Simulation summary

[r²SCAN] Ca3Sn2Si4O14 (C2/c): electrons per atom (filled shells, O 2p) = 5.2, band centre from the valence band top (filled shells, O 2p) = -4.07 eV
[r²SCAN] V2MoSn (P4/mmm): electrons per atom (filled shells, Sn 5p) = 3.0, band centre from the Fermi level (filled shells, Sn 5p) = -3.90 eV
[r²SCAN] La-Zn-Ga-Sn compound La2Zn3Ga4Sn (P-4m2): electrons per atom (filled shells, Sn 5p) = 2.7, band centre from the Fermi level (filled shells, Sn 5p) = -4.14 eV
[r²SCAN] KSF5 (Cc): electrons per atom (filled shells, K 3p) = 6.0, band centre from the valence band top (filled shells, K 3p) = -10.80 eV, electrons per atom (filled shells, S 3p) = 1.8, band centre from the valence band top (filled shells, S 3p) = -6.21 eV, electrons per atom (filled shells, F 2p) = 5.4, band centre from the valence band top (filled shells, F 2p) = -3.62 eV